Compound; Space group; Functional; Cell volume per atom [A^3/atom]
C2H4P4; Cc; HSE06+D3; 17.7